breaking of the Si-O bond in a cluster model of SiO2, Si(OSiH3)(OH)2-OSiH3, by aqueous H2O2 along a pathway that preserves the latter's O-O bond, explicit solvation by 3 further H2O, 1 mol dm⁻³ etchant, by an associative mechanism
functional: LC-ωPBE-D3(BJ)/SMD//B3LYP-D4
remark: this method missed its lab check
Gibbs free energy of association of the separated reactants into the reactant complex at 25 °C: 23.8 kJ mol⁻¹
ΔG_TS1 referenced to the separate reactants (Si–O bond making and H transfer, T = 25 °C): 74.4 kJ mol⁻¹
Gibbs free energy of the first intermediate (adduct) relative to the separated reactants at 25 °C: 70.5 kJ mol⁻¹
ΔG‡(TS2, H transfer) measured from the separated reactants at 25 °C: 83.5 kJ mol⁻¹
Gibbs energy ΔG of the 2nd intermediate (addition complex) relative to the infinitely separated reactants at 25 °C: 82.7 kJ mol⁻¹
ΔG(TS3, Si–O cleavage) vs. separated reactants at 25 °C: 87.7 kJ mol⁻¹

Si-N cleavage reaction in silicon nitride wet etching by aqueous H2PO4⁻ (model cluster Si(NH2)3-NH2), explicit solvation by 3 further H2O, 1 mol dm⁻³ etchant, by an associative mechanism
functional: ωB97M-V/SMD//B3LYP-D4
remark: this method missed its lab check
Gibbs free energy of association of the separated reactants into the reactant complex at 25 °C: 8.4 kJ mol⁻¹
free energy of the Si–O bond-forming transition state TS1 relative to the isolated reactants at 25 °C: 31.1 kJ mol⁻¹
Gibbs free energy of the first intermediate (adduct) relative to the separated reactants at 25 °C: -18.7 kJ mol⁻¹
Gibbs energy ΔG of the 2nd intermediate (addition complex) relative to the infinitely separated reactants at 25 °C: -20.0 kJ mol⁻¹
Gibbs energy at 25 °C of the second transition state, where the silicon–nitrogen bond breaks, referenced to infinitely separated reactants: -12.7 kJ mol⁻¹
G(product complex) − G(separated reactants) at 25 °C: -86.1 kJ mol⁻¹

the aqueous cleavage of the In-O bond of In(OH)2(H2O)-OIn(OH)2(H2O) (a cluster model of In2O3) by water, 3 further explicit waters, in pure water, hydrolysis
functional: LC-ωPBE-D3(BJ)/SMD//B3LYP-D4
remark: this method missed its lab check; includes the metal's uptake of water; the metal may hold too few waters; forms with a further bridge, which can be much lower, were left out
Gibbs free energy of association of the separated reactants into the reactant complex at 25 °C: -37.8 kJ mol⁻¹
free energy change from the separate reactants to the In-O bond-breaking transition state at 25 °C: 1.8 kJ mol⁻¹
G(product complex) − G(separated reactants) at 25 °C: -0.9 kJ mol⁻¹

wet chemical oxidation of the Ge-Si bond in SiGe (cluster model Ge(SiH3)2F-SiH3) by HO2⁻ in water, stepwise oxidation mechanism, 3 additional explicit waters, etchant concentration 1 mol/L
functional: r2SCAN-D4/SMD//B3LYP-D4
remark: this method missed its lab check
Gibbs free energy of association of the separated reactants into the reactant complex at 25 °C: 9.6 kJ mol⁻¹
G_rel of the first intermediate (uncleaved bond) at 25 °C, referenced to the free reactants: -10.1 kJ mol⁻¹
Gibbs energy at 25 °C of the second transition state, where the germanium–silicon bond breaks, referenced to infinitely separated reactants: -0.2 kJ mol⁻¹
ΔG(separated reactants → intermediate 2) at 25 °C (bond cleavage with no replacement): -11.7 kJ mol⁻¹
Gibbs energy of the third transition state relative to the separated reactants (Ge-O forms and O-O breaks, 25 °C): -6.8 kJ/mol
G(product complex) − G(separated reactants) at 25 °C: -449.5 kJ mol⁻¹

rupture of the silicon–carbon bond of the low-k organosilicate model compound Si(OH)3-CH3 by HF in an aqueous medium, explicit solvation by 3 further H2O, 1 mol dm⁻³ etchant, by an associative mechanism
functional: DLPNO-CCSD(T)/CBS//B3LYP-D4 plus ωB97M-V/SMD solvation
remark: this method missed its lab check
Gibbs free energy of association of the separated reactants into the reactant complex at 25 °C: 25.2 kJ mol⁻¹
ΔG_TS1 referenced to the separate reactants (Si–F bond making and H transfer, T = 25 °C): 82.2 kJ mol⁻¹
Gibbs energy of the addition intermediate at 25 °C measured from the isolated reactants: 74.5 kJ mol⁻¹
second transition-state free energy at 25 °C for silicon–carbon bond cleavage with 2 hydrogen transfers, referenced to infinitely separated reactants: 170.2 kJ mol⁻¹
G(product complex) − G(separated reactants) at 25 °C: -92.1 kJ mol⁻¹

hydrolysis of the Ga–As bond in the GaAs cluster model Ga(OH)2(H2O)-AsH2 by H2O in aqueous solution, hydrolysis in pure H₂O, 3 explicit waters in addition to the reactants
functional: r2SCAN-D4/SMD//B3LYP-D4
remark: this method missed its lab check; includes the metal's uptake of water; the metal may hold too few waters
Gibbs free energy of association of the separated reactants into the reactant complex at 25 °C: -11.3 kJ mol⁻¹
Gibbs energy at 25 °C of the hydrogen-transfer transition state TS1 with respect to the infinitely separated reactants: 51.8 kJ mol⁻¹
G(intermediate) − G(separated reactants) at 25 °C (bond intact, no new metal-bound group other than water): 25.0 kJ mol⁻¹
G(product complex) − G(separated reactants) at 25 °C: -6.5 kJ mol⁻¹

aqueous cleavage of the As-O bond of As(OH)2-OAs(OH)2 (a cluster model of the native oxide of a III-V compound of As) by H2O2 (keeping its O-O bond), 3 extra explicit H2O, [etchant] = 1 M, direct route, no adduct
functional: LC-ωPBE-D3(BJ)/SMD//B3LYP-D4
remark: this method missed its lab check
Gibbs free energy of association of the separated reactants into the reactant complex at 25 °C: 20.5 kJ mol⁻¹
Gibbs energy of the transition state relative to the separated reactants (As-O forms, As-O breaks and H transfer, 25 °C): 89.3 kJ/mol
G(product complex) − G(separated reactants) at 25 °C: 29.5 kJ mol⁻¹

the aqueous oxidation of the Si-Si bond of SiH3-SiH3 (a cluster model of silicon) by H2O2 with H3O⁺, 3 further explicit waters, etchant at 1 mol/L, its parts already together, one-step oxidation
functional: ωB97M-V/C-PCM//B3LYP-D4
remark: this method missed its lab check
Gibbs free energy of association of the separated reactants into the reactant complex at 25 °C: 29.4 kJ mol⁻¹
Gibbs energy of the transition state relative to the separated reactants (2 Si-O bonds form, Si-Si breaks, O-O breaks and 3 H transfers, 25 °C): 127.5 kJ/mol
G(product complex) − G(separated reactants) at 25 °C: -496.0 kJ mol⁻¹

the aqueous cleavage of the Si-F bond of Si(OH)2F-F by acid hydrolysis with H3O⁺, 3 further explicit waters, etchant at 1 mol/L, associative path
functional: PBE0-D3(BJ)/SMD//B3LYP-D4
remark: this method missed its lab check; probably too high, as the hydronium must stay beside the bond
Gibbs free energy of association of the separated reactants into the reactant complex at 25 °C: 26.8 kJ mol⁻¹
free energy of the Si–O bond-forming transition state TS1 relative to the isolated reactants at 25 °C: 62.2 kJ mol⁻¹
Gibbs free energy of the first intermediate (adduct) relative to the separated reactants at 25 °C: 50.2 kJ mol⁻¹
ΔG‡ of TS2 (2 H transfers) measured from the separated reactants at 25 °C: 88.8 kJ mol⁻¹
Gibbs energy ΔG of the 2nd intermediate (addition complex) relative to the infinitely separated reactants at 25 °C: 57.4 kJ mol⁻¹
G_rel of the 3rd TS (Si–F bond scission with H transfer, T = 25 °C, zero at isolated reactants): 85.0 kJ mol⁻¹

aqueous cleavage of the Sn-O bond of Sn(CH3)(OH)2-OSn(OH)2CH3 (a cluster model of a tin-oxo resist) by OH⁻, hydrolysis reaction, 3 additional explicit waters, etchant concentration 1 mol/L
functional: ωB97M-V/C-PCM//B3LYP-D4
remark: this method missed its lab check; includes the metal's uptake of water; the metal may hold too few waters; forms with a further bridge, which can be much lower, were left out
Gibbs free energy of association of the separated reactants into the reactant complex at 25 °C: -77.1 kJ mol⁻¹
G(product complex) − G(separated reactants) at 25 °C: -48.5 kJ mol⁻¹

the aqueous cleavage of the Si-N bond of Si(NH2)2-NH in the ring Si(NH2)2NH(SiH2NH) (a cluster model of silicon nitride) by HF with H3O⁺, 3 further explicit waters, etchant at 1 mol/L, its parts already together, associative path
functional: r2SCAN-D4/SMD//B3LYP-D4
remark: this method missed its lab check
Gibbs free energy of association of the separated reactants into the reactant complex at 25 °C: -25.9 kJ mol⁻¹
ΔG_TS1 referenced to the separate reactants (Si–F bond making and H transfer, T = 25 °C): -16.8 kJ mol⁻¹
Gibbs free energy of the first intermediate (adduct) relative to the separated reactants at 25 °C: -71.8 kJ mol⁻¹
Gibbs energy ΔG of the 2nd intermediate (addition complex) relative to the infinitely separated reactants at 25 °C: -122.7 kJ mol⁻¹
ΔG(TS3, Si–N cleavage) vs. separated reactants at 25 °C: -119.9 kJ mol⁻¹
G(product complex) − G(separated reactants) at 25 °C: -231.3 kJ mol⁻¹

the aqueous cleavage of the Si-O bond of Si(SiH3)3-OH (a cluster model of silicon) by F⁻, 3 further explicit waters, etchant at 1 mol/L, associative path
functional: ωB97M-V/SMD//B3LYP-D4
remark: this method missed its lab check
Gibbs free energy of association of the separated reactants into the reactant complex at 25 °C: 19.8 kJ mol⁻¹
free energy of the Si–F bond-forming transition state TS1 relative to the isolated reactants at 25 °C: 44.1 kJ mol⁻¹
Gibbs energy of the addition intermediate at 25 °C measured from the isolated reactants: 38.3 kJ mol⁻¹
G_rel of the second TS (Si–O bond rupture with 2 H transfers, 25 °C, isolated reactants = 0): 79.6 kJ mol⁻¹
G(product complex) − G(separated reactants) at 25 °C: 39.2 kJ mol⁻¹

aqueous oxidation of the Si-C bond of Si(OH)3-CH2SiH3 (a cluster model of SiC or SiCO) by peracetic acid, stepwise oxidation mechanism, 3 additional explicit waters, etchant concentration 1 mol/L
functional: ωB97M-V/C-PCM//B3LYP-D4
remark: this method missed its lab check
Gibbs free energy of association of the separated reactants into the reactant complex at 25 °C: 22.3 kJ mol⁻¹
ΔG_TS1 referenced to the separate reactants (Si–O bond making and H transfer, T = 25 °C): 115.6 kJ mol⁻¹
Gibbs energy of the addition intermediate at 25 °C measured from the isolated reactants: 57.5 kJ mol⁻¹
G(product complex) − G(separated reactants) at 25 °C: -296.2 kJ mol⁻¹

cleavage of the Si–H bond in SiH(SiH3)2-H (Si cluster model) by aqueous OH⁻, explicit solvation by 3 further H2O, 1 mol dm⁻³ etchant, by an associative mechanism
functional: r2SCAN-D4/SMD//B3LYP-D4
remark: this method missed its lab check
Gibbs free energy of association of the separated reactants into the reactant complex at 25 °C: 29.4 kJ mol⁻¹
free energy of the Si–O bond-forming transition state TS1 relative to the isolated reactants at 25 °C: 45.8 kJ mol⁻¹
Gibbs free energy of the first intermediate (adduct) relative to the separated reactants at 25 °C: 36.0 kJ mol⁻¹
Gibbs energy at 25 °C of the second transition state, where the silicon–hydrogen bond breaks, referenced to infinitely separated reactants: 63.6 kJ mol⁻¹
relative Gibbs energy ΔG of INT2 (bond cleaved, incoming group bound to the central atom, 25 °C, separated reactants as zero): 50.3 kJ mol⁻¹
G(product complex) − G(separated reactants) at 25 °C: -61.5 kJ mol⁻¹

aqueous oxidation of the Si-Si bond of SiH3-SiH3 (a cluster model of silicon) by H2O2 with HF, 3 extra explicit H2O, preassociated etchant at 1 mol/L, concerted oxidation
functional: PBE0-D3(BJ)/SMD//B3LYP-D4
remark: this method missed its lab check
Gibbs free energy of association of the separated reactants into the reactant complex at 25 °C: 26.2 kJ mol⁻¹
Gibbs energy of the transition state relative to the separated reactants (2 Si-O bonds form, Si-Si breaks, O-O breaks and 4 H transfers, 25 °C): 117.1 kJ/mol
G(product complex) − G(separated reactants) at 25 °C: -459.3 kJ mol⁻¹

Ge-N bond breaking by aqueous HCl etchant on surface-oxidized Ge nitride (surface cluster model Ge(OH)3-NH2), associative reaction path, 1 M etchant as a preformed complex, 3 added explicit waters
functional: ωB97M-V/SMD//B3LYP-D4
remark: this method missed its lab check
Gibbs free energy of association of the separated reactants into the reactant complex at 25 °C: -29.2 kJ mol⁻¹
free energy of the Ge–Cl bond-forming transition state TS1 relative to the isolated reactants at 25 °C: -21.3 kJ mol⁻¹
Gibbs energy of the addition intermediate at 25 °C measured from the isolated reactants: -39.5 kJ mol⁻¹
Gibbs energy at 25 °C of the second transition state, where the germanium–nitrogen bond breaks, referenced to infinitely separated reactants: -8.0 kJ mol⁻¹
G(product complex) − G(separated reactants) at 25 °C: -49.7 kJ mol⁻¹

the aqueous cleavage of the Si-N bond of Si(NH2)2(OH)-NHSiH3 (a cluster model of silicon nitride) by OH⁻, 3 further explicit waters, etchant at 1 mol/L, associative path
functional: r2SCAN-D4/SMD//B3LYP-D4
remark: this method missed its lab check
Gibbs free energy of association of the separated reactants into the reactant complex at 25 °C: -7.9 kJ mol⁻¹
free energy of the Si–O bond-forming transition state TS1 relative to the isolated reactants at 25 °C: 49.2 kJ mol⁻¹
Gibbs free energy of the first intermediate (adduct) relative to the separated reactants at 25 °C: 19.8 kJ mol⁻¹
ΔG‡(TS2, H transfer) measured from the separated reactants at 25 °C: 44.3 kJ mol⁻¹
Gibbs energy ΔG of the 2nd intermediate (addition complex) relative to the infinitely separated reactants at 25 °C: 50.1 kJ mol⁻¹
G(product complex) − G(separated reactants) at 25 °C: -29.6 kJ mol⁻¹

hydrolysis of the Si–Sn bond in the SiGeSn cluster model Si(OH)3-SnH3 by H2O in aqueous solution, 3 additional explicit water molecules, pure water, associative mechanism
functional: PBE0-D3(BJ)/SMD//B3LYP-D4
remark: this method missed its lab check
Gibbs free energy of association of the separated reactants into the reactant complex at 25 °C: 6.2 kJ mol⁻¹
free energy of the Si–O bond-forming transition state TS1 relative to the isolated reactants at 25 °C: 59.8 kJ mol⁻¹
Gibbs free energy of the first intermediate (adduct) relative to the separated reactants at 25 °C: 48.6 kJ mol⁻¹
Gibbs energy at 25 °C of the second transition state, where the silicon–tin bond breaks, referenced to infinitely separated reactants: 59.9 kJ mol⁻¹
relative Gibbs energy ΔG of INT2 (bond cleaved, incoming group bound to the central atom, 25 °C, separated reactants as zero): 28.1 kJ mol⁻¹
ΔG(TS3, Si–O formation) vs. separated reactants at 25 °C: 54.8 kJ mol⁻¹

aqueous cleavage of the Si-H bond of Si(OSiH3)3-H (a cluster model of silicon's native oxide) by HF2⁻ with NH4⁺, associative reaction path, 1 M etchant as a preformed complex, 3 added explicit waters
functional: ωB97M-V/C-PCM//B3LYP-D4
remark: this method missed its lab check
Gibbs free energy of association of the separated reactants into the reactant complex at 25 °C: 40.8 kJ mol⁻¹
free energy of the Si–F bond-forming transition state TS1 relative to the isolated reactants at 25 °C: 56.1 kJ mol⁻¹
Gibbs energy of the addition intermediate at 25 °C measured from the isolated reactants: 38.9 kJ mol⁻¹
Gibbs energy of the second transition state relative to the separated reactants (Si-F forms, Si-H breaks and H transfer, 25 °C): 84.6 kJ/mol
G(product complex) − G(separated reactants) at 25 °C: -82.4 kJ mol⁻¹

the aqueous cleavage of the Si-N bond of Si(NH2)3-N(SiH3)2 (a cluster model of silicon nitride) by water (helped by ethylenediamine), 3 further explicit waters, etchant at 1 mol/L, associative path
functional: r2SCAN-D4/SMD//B3LYP-D4
remark: this method missed its lab check
Gibbs free energy of association of the separated reactants into the reactant complex at 25 °C: 14.5 kJ mol⁻¹
ΔG_TS1 referenced to the separate reactants (Si–O bond making and H transfer, T = 25 °C): 51.5 kJ mol⁻¹
Gibbs free energy of the first intermediate (adduct) relative to the separated reactants at 25 °C: 46.9 kJ mol⁻¹
ΔG‡(TS2, H transfer) measured from the separated reactants at 25 °C: 50.4 kJ mol⁻¹
Gibbs energy ΔG of the 2nd intermediate (addition complex) relative to the infinitely separated reactants at 25 °C: 0.2 kJ mol⁻¹
ΔG(TS3, Si–N cleavage) vs. separated reactants at 25 °C: 59.3 kJ mol⁻¹

the aqueous cleavage of the Si-O bond of SiH2(OH)-OSiH3 (a cluster model of hydrogen silsesquioxane) by H3PO4, 3 further explicit waters, etchant at 1 mol/L, associative path
functional: r2SCAN-D4/SMD//B3LYP-D4
remark: this method missed its lab check
Gibbs free energy of association of the separated reactants into the reactant complex at 25 °C: 14.6 kJ mol⁻¹
free energy of the Si–O bond-forming transition state TS1 relative to the isolated reactants at 25 °C: 59.6 kJ mol⁻¹
Gibbs energy of the addition intermediate at 25 °C measured from the isolated reactants: 52.6 kJ mol⁻¹
Gibbs energy of the Si–O cleavage/H-transfer transition state TS2 at 25 °C relative to the reactants at infinite separation: 52.6 kJ mol⁻¹
G(product complex) − G(separated reactants) at 25 °C: 30.5 kJ mol⁻¹

NH3-promoted aqueous hydrolysis of the B–O bond in the borosilicate glass model cluster B(OH)2–OSi(OH)3, explicit solvation by 3 further H2O, 1 mol dm⁻³ etchant, by an associative mechanism
functional: LC-ωPBE-D3(BJ)/SMD//B3LYP-D4
remark: this method missed its lab check
Gibbs free energy of association of the separated reactants into the reactant complex at 25 °C: 9.6 kJ mol⁻¹
ΔG_TS1 referenced to the separate reactants (B–O bond making and H transfer, T = 25 °C): 43.3 kJ mol⁻¹
Gibbs energy of the addition intermediate at 25 °C measured from the isolated reactants: 0.9 kJ mol⁻¹
Gibbs energy at 25 °C of the second transition state, where the boron–oxygen bond breaks, referenced to infinitely separated reactants: 40.4 kJ mol⁻¹
G(product complex) − G(separated reactants) at 25 °C: 13.8 kJ mol⁻¹

the aqueous cleavage of the Hf-N bond of Hf(OH)3-NHHf(OH)3 (a cluster model of the oxidised surface of a nitride of Hf) by acid hydrolysis with H3O⁺, 3 further explicit waters, etchant at 1 mol/L, hydrolysis
functional: PBE0-D3(BJ)/SMD//B3LYP-D4
remark: this method missed its lab check; includes the metal's uptake of water; the metal may hold too few waters; forms with a further bridge, which can be much lower, were left out
Gibbs free energy of association of the separated reactants into the reactant complex at 25 °C: -156.1 kJ mol⁻¹
G(product complex) − G(separated reactants) at 25 °C: -218.4 kJ mol⁻¹

OH⁻-induced Si–C bond scission in Si(CH3)3–CH3 (low-k OSG cluster model) in aqueous solution, 3 extra explicit H2O, [etchant] = 1 M, direct route, no adduct
functional: ωB97M-V/C-PCM//B3LYP-D4
remark: this method missed its lab check
Gibbs free energy of association of the separated reactants into the reactant complex at 25 °C: 40.2 kJ mol⁻¹
Gibbs energy of the transition state relative to the separated reactants (Si-O forms, Si-C breaks and 2 H transfers, 25 °C): 172.7 kJ/mol
G(product complex) − G(separated reactants) at 25 °C: -76.3 kJ mol⁻¹